Calculated properties

bare C54-TiSi2(001), surface Ti atom (bonded to H and 7 Si, and to Si of the adsorbate; level with the adsorbate-free surface's top heavy atom) beside reacted Si2H6 (split into 2 × SiH3 (on Si and Ti)), coverage 0.64 per nm²; PBEsol ΔSCF on r2SCAN+rVV10 geometries (remark: its lab check passed, but had no case like this; the thin slab distorts; the surface is metastable, as it has a lower form; its calibration, in a metal, may not carry over; other products may be lower); BE(Ti 2p3/2) relative to the Fermi edge with single-line experimental calibration: 453.87 eV
aqueous half-reaction [Ce(HO2)3(H2O)4]⁺ + e⁻ ⇌ [Ce(HO2)3(H2O)3] + H2O, ligand, in any protonation state: peroxide; PBE0-D3(BJ)/SMD//B3LYP-D4 with no outer waters and a literature proton hydration energy (remark: the same calculation in ωB97M-V/SMD missed its lab check; the method's mean absolute error on like measurements is 0.38 V); E°_red (vs. SHE): 0.43 V